Simulation summary

## martensitic SnCo2Nb, neutral missing Co atom (site 1 of 2), 32 atoms per supercell
DFT (PBEsol) results
maximum host-atom displacement: 0.147 Å

## In7P3As4 (No. 44), neutral H in an interstitial position, 28 atoms per supercell
r2SCAN meta-GGA results
maximum host-atom displacement: 0.510 Å

## ordered In0.375Ga0.625P (No. 38), neutral Li in an interstitial position, 32 atoms per supercell
r2SCAN meta-GGA results
maximum host-atom displacement: 0.099 Å

## ordered Cd0.2Hg0.8Te (No. 82), neutral interstitial Te, 30 atoms per supercell
r2SCAN meta-GGA results
maximum host-atom displacement: 1.388 Å